First-principles data

1. GeTi2O6 (space group C2): rigid-ion Morse (force field) (remark: doubtful) G_VRH 18.61 GPa, E_VRH 52.44 GPa, ν (Hill average) 0.409, polycrystalline P-wave velocity 6.765 km/s, polycrystalline transverse sound velocity 2.655 km/s, Debye temperature from elastic constants 338.9 K